First-principles data

a platinum adatom on iridium (110) was studied in DFT (PBEsol), where its closest Ir separation at the diffusion saddle point (lowest-barrier hop) equals 2.47 angstrom, its saddle-point height over the outermost atom of the clean surface, lowest-energy hopping path equals 1.56 angstrom, its q_Bader(TS), lowest-barrier hop equals -0.18 e and its adatom local spin magnetic moment, magnitude, by Hirshfeld analysis at the saddle of the minimum-barrier hop equals 0.00 μ_B.